DFT results

Ag3PSe4 (space group I-42m), holes
functional: HSE06+SOC
maximum power factor per unit relaxation time (PF/τ) at room temperature: 38 ×10¹⁰ W/(m K² s)
maximum power factor per unit relaxation time (PF/τ) at 600 K: 69 ×10¹⁰ W/(m K² s)
maximum power factor per unit relaxation time (PF/τ) at 900 K: 80 ×10¹⁰ W/(m K² s)

cubic InNd3C (space group Pm-3m, no. 221)
functional: r²SCAN+SOC
remark: The undoped crystal's own electrons and holes change the coefficient by 10 μV/K or more up to 10²¹ per cm³ at 300 K, up to 10²¹ at 600 K and up to 10²¹ at 900 K, and the second set's often at heavier doping and lower temperature too. Those values hang on the overlap, and on giving electrons and holes the same relaxation time. r2SCAN can close a real gap. In the DFT code and without spin-orbit coupling, HSE06 gives these bands no gap
300 K conductivity-to-relaxation-time ratio (undoped): 40 ×10¹⁸ per Ω m s
600 K conductivity-to-relaxation-time ratio (undoped): 51 ×10¹⁸ per Ω m s
900 K conductivity-to-relaxation-time ratio (undoped): 64 ×10¹⁸ per Ω m s

UP2S7 (space group Fddd), at 600 K
functional: r²SCAN+rVV10
phonon thermal conductivity in the a direction inside one 100 nm grain: 0.40 W m-1 K-1
b-axis lattice thermal conductivity of a single 100 nm grain: 0.58 W m-1 K-1
lattice contribution to the thermal conductivity along c within one grain of size 100 nm: 0.79 W m-1 K-1

SrPt2Sb2 (space group P4/nmm)
functional: DFT-r2SCAN
per cent change in a-axis length for a unit-cell volume change of 1 per cent: 0.40
percent change in lattice parameter c per 1% change in volume: 0.20

tetragonal Bi2ErO4Br (space group P4/mmm, no. 123)
functional: DFT-r2SCAN
remark: without LO-TO splitting
highest Γ-point phonon frequency: 553 cm⁻¹

monoclinic Ca3Sr2Sb4 (space group P21/c, no. 14)
functional: HSE06+SOC
Seebeck coefficient at zero doping and 300 K with 1/τ(E) ∝ DOS(E): 695 μV K⁻¹
Seebeck coefficient at zero doping and 600 K with 1/τ(E) ∝ DOS(E): 226 μV K⁻¹
Seebeck coefficient at zero doping and 900 K with 1/τ(E) ∝ DOS(E): 37 μV K⁻¹

TaNiGa (space group F-43m), at 600 K
functional: DFT-r2SCAN
50% quantile of the κ_L-weighted phonon frequency distribution: 59 cm⁻¹
90% quantile of the κ_L-weighted phonon frequency distribution: 124 cm⁻¹

orthorhombic AlNaK2As2 (space group Ibam, no. 72)
functional: r²SCAN+rVV10
average on-site force constant of K: 29 N/m
average on-site force constant of Na: 48 N/m
average on-site force constant of Al: 125 N/m
average on-site force constant of As: 97 N/m

tetragonal BiCa2Ba2SbS (space group I4mm, no. 107)
functional: r²SCAN and r²SCAN+rVV10
ε(0): 24

Cu2HgSiTe3Se (space group Cm)
functional: r²SCAN+rVV10
average volume per atom: 26 Å³ per atom

trigonal potassium lithium sulphate (space group P31c, no. 159), conduction-band electrons
functional: r²SCAN+SOC
S (300 K, doping 1e+18 cm⁻³): -429 μV K⁻¹
S (300 K, doping 1e+19 cm⁻³): -236 μV K⁻¹
S (300 K, doping 1e+20 cm⁻³): -82 μV K⁻¹

orthorhombic AuCs3Ge4 (space group Pmmn, no. 59), conduction-band electrons
functional: HSE06+SOC
S (900 K, doping 1e+18 cm⁻³): -619 μV K⁻¹
S (900 K, doping 1e+19 cm⁻³): -441 μV K⁻¹
S (900 K, doping 1e+20 cm⁻³): -247 μV K⁻¹
S (900 K, doping 1e+21 cm⁻³): -89 μV K⁻¹

LaAl4 (space group I4/mmm)
functional: DFT-r2SCAN
per cent change in a-axis length for a unit-cell volume change of 1 per cent: 0.39
percent change in lattice parameter c per 1% change in volume: 0.22

ilmenite AgSbO3 (space group R-3)
functional: DFT-r2SCAN
ε(0): 10

tetragonal MgCu2O4 (space group I41/a, no. 88), evaluated at temperature T = 600 K
functional: DFT-r2SCAN
phonon frequency at 50% of cumulative κ_lat (grain size 100 nm): 91 cm⁻¹
phonon frequency at 90% of cumulative κ_lat (grain size 100 nm): 402 cm⁻¹

orthorhombic CuSm2RbS4 (space group Cmcm, no. 63), evaluated at temperature T = 300 K
functional: DFT-r2SCAN
κ_ph ∥ a: 3.8 W m-1 K-1
lattice thermal conductivity along the b axis: 2.1 W m-1 K-1
c-axis lattice thermal conductivity: 2.2 W m-1 K-1

triclinic SrCo2P2O8 (space group P-1, no. 2)
functional: r²SCAN+U
per cent change in a-axis length for a unit-cell volume change of 1 per cent: 0.25
relative change in lattice constant b (%) for a volume expansion of 1%: 0.28
percent change in lattice parameter c per 1% change in volume: 0.37

monoclinic CuBS2 (space group P21, no. 4)
functional: DFT-r2SCAN
remark: signs depend on the cell's orientation
r61 (ionic): 0.28 pm/V
r12 (ionic): 0.52 pm/V
r22 (ionic): 0.41 pm/V
r43 (ionic): -0.26 pm/V
r63 (ionic): 0.83 pm/V
r32 (ionic): 0.31 pm/V

rhombohedral Fe2SnP3O12 (space group R-3c, no. 167)
functional: r²SCAN+U
remark: Force constants that were fitted to randomly displaced supercells do give a clearly imaginary mode, which these waves may have missed
specific heat at constant volume at 298 K: 0.585 J/g·K

monoclinic GaAgSeS (space group Cc, no. 9)
functional: DFT-r2SCAN
specific heat at constant volume at 298 K: 0.322 J/g·K

WTeO6 (space group R-3)
functional: DFT-HSE06
high-frequency dielectric constant ε_∞: 4.88
RI: 2.21
optical birefringence: 0.052
sub-bandgap reflectance: 0.142
clamped-ion polarisability: 13.1 Å³ per formula unit

orthorhombic RbSr4B3O9 (space group Ama2, no. 40), conduction-band electrons
functional: r²SCAN+SOC
S (600 K, doping 1e+18 cm⁻³): -490 μV K⁻¹
S (600 K, doping 1e+19 cm⁻³): -295 μV K⁻¹
S (600 K, doping 1e+20 cm⁻³): -123 μV K⁻¹

hexagonal BiAgCa (space group P63mc, no. 186)
functional: r²SCAN+SOC
remark: The undoped crystal's own electrons and holes change the coefficient by 10 μV/K or more up to 10²⁰ per cm³ at 300 K, up to 10²⁰ at 600 K and up to 10²⁰ at 900 K, and the second set's often at heavier doping and lower temperature too. Those values, of which some even have their sign reversed, hang on the overlap, and on giving electrons and holes the same relaxation time. r2SCAN can close a real gap. HSE06 gives these bands no gap
intrinsic a-axis conductivity normalised by the relaxation time τ at room temperature: 14 ×10¹⁸ per Ω m s
intrinsic a-axis conductivity normalised by the relaxation time τ at 600 K: 17 ×10¹⁸ per Ω m s
intrinsic a-axis conductivity normalised by the relaxation time τ at 900 K: 21 ×10¹⁸ per Ω m s
undoped conductivity σ along lattice vector c divided by scattering time τ at room temperature: 8.4 ×10¹⁸ per Ω m s
undoped conductivity σ along lattice vector c divided by scattering time τ at 600 K: 9.8 ×10¹⁸ per Ω m s
undoped conductivity σ along lattice vector c divided by scattering time τ at 900 K: 12 ×10¹⁸ per Ω m s

orthorhombic Fe2BaOS2 (space group Pmmn, no. 59)
functional: DFT-r2SCAN
single-axis rms displacement u_rms (Ba, 298 K): 0.101 Å
single-axis rms displacement u_rms (Fe, 298 K): 0.103 Å
single-axis rms displacement u_rms (O, 298 K): 0.109 Å
single-axis rms displacement u_rms (S, 298 K): 0.098 Å